DFT results

We ran the study of adsorption in HSE06 (starting from r2SCAN's structures) on a (101̄1)-oriented surface of LiSrP (lithium strontium phosphide) (space group P6₃/mmc) (slab: large) and found that its CO adsorption energy (HSE06) is -0.48 eV.

When CuGeSiO₅ (space group Pnnm) is calculated with r2SCAN+U+rVV10, the mean atomic volume is 11 A^3/atom.

When intermetallic ScFe₄Co₃ (space group P4/mmm) is calculated with r2SCAN, the mean atomic volume is 13 A^3/atom.

We ran r2SCAN on a (101)-oriented surface of intermetallic CaPdAl₆ (space group P4/mmm) and found that its surface energy is 1.1 J m⁻².

Measurements on YAl3 (hexagonal, high-temperature) find a density of 3.6 g/cm³. When intermetallic YAl₃ (space group P6₃/mmc) is calculated with r2SCAN, the ρ_calc is 3.66 g/cc, the E_compound − E_competing phases is 15 meV per atom and the density of states at the Fermi energy is 0.24 per eV per atom.

When TlLaSe₂ (thallium lanthanum selenide) (space group R3̄m) is calculated with r2SCAN+rVV10, the net magnetic moment μ is 0.0 μB/atom.

We ran r2SCAN on Si₅O₄N₄ (space group Pca2₁) and found that its compression modulus is 150 GPa.

We ran r2SCAN on intermetallic MnSn (space group P6₃/mmc) and found that its shear elastic modulus is 30 GPa and its Young modulus is 79 GPa.

We ran r2SCAN on HfBaGe₃O₉ (space group P6̄c2) and found that its hole self-trapping energy is 0.88 eV and its separation between the STH level and the top of the valence band is 2.32 eV.

When interstitial H (Hᵢ) in ST12 Ge is calculated with the study of a defect (r2SCAN, against HSE06's band edges), the defect formation energy for a midgap Fermi level, minimized over the allowed atomic chemical potentials is 1.46 eV.

We ran r2SCAN on a (001)-oriented surface of intermetallic DyCo₂In (space group Pmma) and found that its surface energy is 0.9 J m⁻².

We ran r2SCAN on CdNiTi₂O₇ (cadmium nickel titanium oxide) (space group Cmcm) and found that its mean atomic volume is 10 A^3/atom.

When Sr₃BaTe₂Se₂ (space group R3̄m) is calculated with HSE06, the theoretical electronic band gap is 2.4 eV.

When La2ThO5 (space group R-3m) is calculated with HSE06, the theoretical electronic band gap is 5.6 eV.

In experiments on SrO (phase not stated), the band gap is 5.7 eV (indirect, approximate). We ran HSE06 on SrO (strontium oxide) (space group P6₃/mmc) and found that its theoretical electronic band gap is 4.5 eV.

When PdHg₆Ag₁₂Ge₅S₂₄ (space group P1) is calculated with r2SCANh, the mean atomic volume is 23 A^3/atom.